{"formula": "gamma-K2CO3", "xc": "GGA-PBEsol", "calculated widest gap near the Fermi level [eV]": 3.819, "calculated gap between filled and empty levels [eV]": 3.819}
{"formula": "Sc2MnGe2(100) surface", "sg": "P4/mbm, No. 127", "case": "6.5 Å film", "xc": "HSE", "remark": "not the ground state", "magnetic moment [μB/atom]": 0.95}
{"formula": "BaPtSi3", "sg": "I4mm", "case": "(100) surface, 6.6 Å film", "xc": "r²SCAN", "work function [eV]": 3.62}
{"formula": "Au8Zn2Sn", "sg": "C2/m", "case": "(110) surface, 7.7 Å film", "xc": "GGA-PBEsol", "remark": "doubtful: the cells may differ in a second way, such as a distortion that only some of them made, so their differences needn't come from the stated change", "work function [eV]": 4.58}